DFT results

At the PBEsol level, Ti3WRu3Co in P4mm shows an elastic stiffness constant C44 of 100.1 GPa, a Poisson's ratio from the Hill-averaged bulk and shear moduli of 0.326, a longitudinal acoustic velocity (polycrystalline average) of 5.888 km/s, a shear sound speed (polycrystalline) of 2.994 km/s and a Debye characteristic temperature from elastic data of 415.6 K.

According to PBEsol, FePd6Mn in P4/mmm, No. 123 has a crystal density of 11.01 g cm⁻³, an average distance from each atom to its closest neighbor of 2.699 Å, a length of lattice vector a of 3.836 Å, a c lattice constant of 7.680 Å and a mean Mn-site bond distance (CN = 12) of 2.727 Å.

According to LDA, C6H9N3S2 in P21 has an average electron effective mass of 1.78 mₑ.

At the r²SCAN+D3(BJ) level, W2MoSe4Te2 in P3m1 (+0.75% biaxial strain in the (0001) plane) (remark: doubtful) shows a harmonic mean of the directional hole effective masses of 1.137 mₑ.